Compound & Symmetry & Case & Method & Remark & Result \\
\hline
aqueous oxidation of the Si-Si bond of SiH(OSiH3)(SiH3)-SiH3 (a cluster model of silicon's native oxide) by peracetic acid with HF & - & 3 further explicit waters, etchant at 1 mol/L, its parts already together, multistep oxidation & PBE0-D3(BJ)/SMD//B3LYP-D4 & this method missed its lab check & free energy of activation ΔG$_{act}$ (25 °C, max. rise from reactants or any prior minimum) 81.8 kJ mol⁻¹; log10 k (Eyring, per bond, k in s⁻¹, 25 °C, 1 M preassociated etchant) -1.5 \\
a-In–Ga–Zn–O with cation ratio In:Ga:Zn = 2:1:2 & - & Ga atom (bonded to 4 O; 3.90 Å from the defect) at interstitial H (charge +1; as a hydroxyl; nearest metals In at 2.6 Å, Zn at 2.7 Å, In at 2.7 Å, Ga at 2.7 Å and In at 3.0 Å) & LAK on r2SCAN geometries & such values missed their lab check; a learned potential made the glass & ⁷¹Ga quadrupolar coupling constant C_Q 14.6 MHz \\
TiBr4 adsorbed on Si-terminated C54-TiSi2(111) precovered with 3.7 N(CH3)2 per nm² & - & 1.36 nm² cell & optB88-vdW//rev-vdW-DF2 & the same calculation in rev-vdW-DF2 missed its lab check on clean surfaces; an adsorbed state may be short-lived & adsorption energy ΔE$_{ads}$ (exothermic negative) -0.91 eV \\
GaF3(01-12) at its sixfold site & - & reaction Ga* + 3 F* + 3 CH3OH(g) → Ga vacancy + Ga(OCH3)3(g) + 3 HF(g) at a top Ga atom (originally bonded to 6 F), 2.01 nm² cell & r2SCAN+rVV10 & this method missed its lab check on which materials etch & overall reaction energy per atom removed 5.48 eV \\
missing oxygen atom with 2 added hydrogen atoms near the Ge(001)/Al$_{2}$O$_{3}$ interface & - & 0.4 Å into the amorphous Al2O3 from interface 1, the upper (001) face of Ge against Al2O3 & HSE06 & one site in one model; the passivant doesn't stay bonded at the defect; not checked against measurements & total detachment energy of 2 H to free atoms at unchanged charge state 0 5.72 eV; binding energy of 2 H atoms with respect to free atoms, positive for bound, Fermi level at the middle of the Ge band gap 5.72 eV; E$_{b}$ relative to 2 isolated H atoms (E$_{b}$ > 0 if bound), E$_{F}$ at the conduction band minimum of Ge 5.72 eV \\
*CH$_{3}$OH → *CH$_{3}$O + *H on C$_{2}$H$_{5}$*-precovered Ru(10-15), 5.9 C$_{2}$H$_{5}$* nm⁻² & - & 1.35 nm² cell & optB88-vdW//rev-vdW-DF2 & not checked against measurements; the layer rearranges into a higher form than its reference, and a lower one may exist; the layer rearranges into a lower form than its reference; the layer has a lower arrangement that the search missed; the search may have missed a lower arrangement of the layer & reaction energy with each species adsorbed separately -0.41 eV \\
W interstitial in a-HfAl$_{2}$O$_{5}$ & - & mean over cells' lowest sites & r2SCAN+rVV10 on r2SCAN geometries & not checked against measurements; a learned potential made the glass & (5+/4+) defect level above the top of the valence band 1.56 eV; (4+/3+) defect level above the top of the valence band 2.56 eV; (3+/2+) defect level above the top of the valence band 2.98 eV; (2+/0) defect level above the top of the valence band 3.17 eV \\
ZnF2(110) with one added ZnF2 unit & - & ligand transfer F* + AlCl(CH3)2 → Cl* + AlF(CH3)2, which hands Cl to the added Zn atom (originally bonded to 5 F), 1.65 nm² cell & transition-state theory on rev-vdW-DF2//r2SCAN+rVV10 & r2SCAN+rVV10 missed its lab check on barriers; a higher saddle may lie on the way; the products lie above the transition state & log10 k (k in s⁻¹) at 150 °C, starting from the adsorbed state 10.2; log10 k (k in s⁻¹) at 250 °C, starting from the adsorbed state 10.8; log10 k (k in s⁻¹) at 350 °C, starting from the adsorbed state 11.3 \\
initially bare Si(111), with adatoms and rest atoms (2×2), after adsorbing 0.7 HCl per nm² & - & 1.53 nm² cell & r2SCAN+rVV10 & a rebuilt layer, which a real surface needn't reach; this method missed its lab check on level shifts & E$_{VBM}$ − E$_{vac}$ for the upper half of the slab -4.77 eV; LUMO level of the upper half of the slab relative to vacuum -4.49 eV \\
antiferrodistortive strontium titanate & - & tungsten-for-titanium substitution, net spin 0 μB at charge +2 and 1 μB at charge +1 & HISS & depends on the cell's size; may include a distortion of the host itself; such barriers missed their lab check, and real ones can be far lower & electron capture barrier E$_{b}$ (classical, CCD, initial charge state q = +2) 0.09 eV; E$_{b}$,p (classical, CC diagram, q = +1 before capture) 1.70 eV \\
Sn(CH$_{2}$)(CH$_{3}$)$_{3}$ + H$_{2}$O abstraction channel of the gas-phase Sn(CH$_{3}$)$_{4}$ + OH reaction & - & - & transition-state theory with Eckart tunneling on PW6B95-D3(BJ)//ωB97X-D3(BJ) & - & common logarithm of the high-pressure limiting rate coefficient in cm³ molecule⁻¹ s⁻¹ at 100 °C -10.6; common logarithm of the high-pressure limiting rate coefficient in cm³ molecule⁻¹ s⁻¹ at 200 °C -10.9; common logarithm of the high-pressure limiting rate coefficient in cm³ molecule⁻¹ s⁻¹ at 300 °C -11.0; common logarithm of the high-pressure limiting rate coefficient in cm³ molecule⁻¹ s⁻¹ at 400 °C -11.1 \\
amorphous In-Ga oxide (In:Ga = 1:5) & - & O atom (bonded to 2 In and 1 Ga at 1.90 to 2.21 Å), defect-free, quenched sample 5 & LAK on r2SCAN geometries & such values missed their lab check; a learned potential made the glass; the sign means little, as η is near 1 & C_Q(¹⁷O) 4.98 MHz \\
a shorted capacitor of polar (Pca21) Hf0.5Zr0.5O2 (001) between Si-ended CoSi2(001) electrodes & - & 8 cation planes thick, ordered alloy, fluorite-type CoSi2 strained to fit the film, abrupt single-domain model, polarization counted from cubic fluorite, with 1/2 O removed and 1/2 N added for each outermost cation at its top interface, polarized toward the top interface & r2SCAN+rVV10 & not checked against measurements; the electrode is strained by up to 5.1% & through-thickness electric field in the film (positive along P, negative against it) 2.4 MV/cm \\
tetragonal germanium dioxide & - & complex formed by an arsenic-for-germanium substitution and a gallium-for-germanium substitution, charge 0, atom: Ga with 6 O at 1.92 to 1.97 Å, part of the defect & HSE06 ΔSCF on r2SCAN geometries & such values missed their lab check, which had only other elements & ΔE$_{B}$(Ga 2p) relative to Ga_Ge (q = -1) 0.48 eV \\
*NH$_{3}$ + *Cl → *NH$_{2}$ + *HCl on ScSi(010) (Sc/Si-terminated, cell axes c < a < b) & - & - & harmonic transition-state theory on rev-vdW-DF2 & this method missed its lab check on barriers; freeing the products takes more than this barrier; the path's real top is probably higher; only an estimate, as no saddle converged; a reactant or product has no intact minimum & log10 of the forward reaction rate per site in s⁻¹ at unit coverages and 200 °C -5.4; log10 of the forward reaction rate per site in s⁻¹ at unit coverages and 300 °C -2.2; log10 of the forward reaction rate per site in s⁻¹ at unit coverages and 400 °C 0.0 \\
amorphous InGaZnO4 & - & Ga atom (with a share of the trapped electrons; neighbours O at 1.85, 1.88 and 1.95 Å; nearest metal Zn at 2.50 Å; 1.69 Å from the defect) at an O vacancy with one H 2.2 Å away (charge -1; as H on metal; the missing O was bonded to 1 Ga and 2 Zn; the metals nearest to the vacant site are Zn at 1.6 Å, Ga at 1.7 Å, Zn at 1.7 Å, Zn at 2.7 Å and Zn at 3.3 Å) & HSE06 on r2SCAN geometries & such values missed their lab check; a learned potential made the glass; it may ionize in a larger cell; metals trap two of the electrons, and in HSE06 such forms are almost never as stable as charge +1 & ⁷¹Ga quadrupolar coupling constant C_Q -22.1 MHz; quadrupolar asymmetry parameter η$_{Q}$ 0.60 \\
ZrO$_{2}$:Gd (Pca2₁, 12.5% cation-site substitution, 3.12% of O sites vacant for charge balance) & - & (001) film at +2% biaxial strain, one quasi-random Zr28Gd4O62 cell, lowest unconstrained path found for polarization reversal in 32 formula units & HSE06 on r2SCAN+rVV10 geometries & not checked against measurements; a more distorted form of the stress-free polar phase is lower & barrier height for polarization switching 16.2 meV per formula unit \\
amorphous HfO2 with 6.7 OH per nm² & - & N atom (bonded to 2 C and Al; accepting an H bond from O) of intact adsorbed Al(NMe2)3, coverage 0.84 per nm² & r2SCAN+rVV10 & one small patch, and a learned potential made the glass; at best metastable, as a reacted form is lower & interatomic distance between bonded N and C atoms 1.46 Å; interatomic distance between bonded N and Al atoms 1.87 Å; H···acceptor distance of the hydrogen bond accepted from O 1.54 Å; perpendicular height above the outermost heavy atom of the adsorbate-free substrate 0.3 Å \\
adsorbate-free α-Al$_{2}$O$_{3}$(1-102) & - & ordered monolayer of the phosphonic acid C8H19O3P (R-PO(OH)2 → RPO3H* + H*, R = octyl, H* on a surface anion) & rev-vdW-DF2 & not checked against measurements; a small difference, which magnifies errors; at one density or more, protons moved, so the layer isn't quite the equation's product & ΔE$_{rxn}$ per additional molecule for a coverage change from 2.74 to 4.11 nm⁻² (exothermic if negative) -4.6 eV \\
H$_{3}$O⁺-promoted hydrolysis of the Si–N bond of the Si3N4 model cluster SiF$_{3}$-NHSiH$_{3}$ in water & - & 6 further explicit waters, etchant at 1 mol/L, associative path & ωB97M-V/C-PCM//B3LYP-D4 & this method missed its lab check; ωB97M-V's Si-N barriers are far below those from measured etch rates & free energy of activation ΔG$_{act}$ (25 °C, max. rise from reactants or any prior minimum) 46.2 kJ mol⁻¹; log10(k$_{Eyring}$/s⁻¹) per bond at 25 °C with 1 mol/L etchant 4.7 \\
gaseous Ni(MeCp)H & - & name: hydrido(methylcyclopentadienyl)nickel & binary-encounter-Bethe (BEB) theory on G0W0 levels//ωB97X-D3(BJ) & not checked against measurements & peak total electron-impact ionisation cross-section 18.1 Å²; electron impact energy at maximum σ$_{ion}$ 82 eV \\
zirconium & P6$_{3}$/mmc & cadmium diffusing by the vacancy mechanism, on Zr's site, paired with a vacancy of Zr & r2SCAN & not checked against measurements & in-plane migration barrier, (001) plane 0.83 eV; upper-bound activation energy for migration in three dimensions 0.96 eV; highest saddle-point energy for solute jumps, relative to the most stable solute–vacancy pair 0.83 eV; E$_{b}$(solute–vacancy), with E$_{b}$ > 0 for attraction 0.08 eV \\
platinum dialuminide & Fm-3m & fluorite-type structure, in uniaxial strain normal to (100), lateral lattice held & RPBE & past the first instability in r2SCAN & true stress σ at a tensile strain of 27% 23.5 GPa; true stress σ at a tensile strain of 30% 24.6 GPa; true stress σ at a tensile strain of 33% 25.4 GPa; true stress σ at a tensile strain of 36% 26.1 GPa; true stress σ at a tensile strain of 39% 26.5 GPa; true stress σ at a tensile strain of 42% 26.7 GPa \\
wurtzite gallium nitride & P6$_{3}$mc & complex formed by a fluorine-for-nitrogen substitution and a zinc-for-gallium substitution, charge 0, spin 1/2, about C1 symmetry, nucleus: N with 4 Ga at 1.94 to 1.96 Å, 1.96 Å from the atom with the most spin, the lower in isotropic coupling's size of 2 such & PBEsol on HSE06 geometries & this charge is never the stable one & isotropic ¹⁴N hfcc 24.4 MHz; ¹⁴N anisotropic hyperfine constant b (A∥ = a + 2b) 2.37 MHz; e²Qq/h (¹⁴N) -0.23 MHz; N↑ − N↓ in the atom's Voronoi cell 0.056 electrons \\
tetragonal P42/nmc Hf$_{0.5}$Zr$_{0.5}$O$_{2}$ with Sr substituting 3.12% of the cation sites and charge-compensating vacancies on 1.56% of the O sites & - & clamped to the polar phase's (111) plane at 0% biaxial strain, in its own lowest orientation, one quasi-random Zr16Hf15SrO63 cell & r2SCAN+rVV10 & - & effective coordination number of Sr 7.1; average bond length l$_{av}$ of Sr 2.462 Å; average bond length l$_{av}$ of Hf 2.130 Å \\
NH$_{2}$O⁻-induced Si–Si bond breaking in water at a Si(OH)F-Si edge position of the H-passivated Si10 cage mimicking Si(100) & - & 3 further explicit waters, etchant at 1 mol/L, associative path & LC-ωPBE-D3(BJ)/SMD//B3LYP-D4 & this method missed its lab check; the change with temperature is unreliable & log10(k$_{Eyring}$/s⁻¹) per bond at 80 °C with 1 mol/L etchant 7.9 \\
aqueous etch step in which H$_{3}$PO$_{4}$ breaks the Si-O bond of the Ti-silicate cluster SiF$_{3}$-OTi(OH)$_{3}$ & - & 3 further explicit waters, etchant at 1 mol/L, associative path & ωB97M-V/SMD//B3LYP-D4 & this method missed its lab check; includes the metal's uptake of water; the metal may hold too few waters; forms with a further bridge, which can be much lower, were left out & reactant complex (RC) electronic energy relative to infinitely separated reactants -96.4 kJ mol⁻¹; electronic energy ΔE of the first TS (formation of the silicon-oxygen bond) with the isolated reactants as zero -76.8 kJ mol⁻¹; relative electronic energy of the first intermediate (adduct, separated reactants = 0) -103.4 kJ mol⁻¹; electronic energy of TS2 (2 H transfers) relative to the separated reactants -64.8 kJ mol⁻¹; relative electronic energy of the second intermediate (adduct, separated reactants set to zero) -89.3 kJ mol⁻¹; electronic energy of the post-reaction complex with respect to the separated reactants -81.4 kJ mol⁻¹ \\
gas-phase silylation TS for NbBr$_{5}$ + SiHCl$_{3}$ → Nb(SiCl$_{3}$)Br$_{4}$ + HBr & - & singlet path & ωB97X-D3(BJ) & - & Nb···Br separation in the bond undergoing cleavage 2.98 Å; Nb-Br Mayer bond order (breaking bond) 0.50; H···Si separation in the bond undergoing cleavage 1.87 Å; H-Si Mayer bond order (breaking bond) 0.18; r(Nb–Si) for the bond being formed 2.72 Å; Mayer bond order between the bond-forming Nb and Si atoms 0.72 \\
Sn on In's site with added F near the interface of amorphous HfO2 on amorphous In2O3 & - & 0.3 Å into the amorphous In2O3 from interface 1 & TASK & one site in one model; a metastable level in HSE06; the glass itself may hold the carrier; its depth differs with its charge; the same calculation in HSE06 missed its lab check & ε(+1/0) − E$_{VBM}$, a-In$_{2}$O$_{3}$ 0.25 eV \\
Sc,V-codoped polar orthorhombic HfO$_{2}$ (Pca2₁) with 3.12% Sc and 3.12% V on the cation sites & - & stress-free, one quasi-random Hf30ScVO64 cell & r2SCAN & not checked against measurements & orientationally averaged ε$_{∞}$ 4.82 \\
OH-terminated α-cristobalite SiO$_{2}$(101) with 4.9 OH nm⁻² as single silanols & - & reaction O-SiMe(NMe2)2* + H2O → O-SiMe(NMe2)(OH)* + HNMe2 (co-reactant's ligand exchange; following O-H* + SiMe(NMe2)3 → O-SiMe(NMe2)2* + HNMe2; the grafted Si is bonded to one O of the surface), 1.63 nm² cell & rev-vdW-DF2//r2SCAN+rVV10 & r2SCAN+rVV10 missed its lab check on barriers; a higher saddle may lie on the way & E(TS) − E(adsorbed reactants) 0.83 eV; energy of the activated complex with the isolated reactants taken as zero 0.13 eV; reverse activation barrier from an intermediate 0.10 eV \\
amorphous In-Zn-O with In:Zn = 1:2 & - & O atom (bonded to 4 In at 2.09 to 2.31 Å), defect-free, quenched sample 6 & LAK on r2SCAN geometries & such values missed their lab check; a learned potential made the glass & C_Q(¹⁷O) 1.92 MHz \\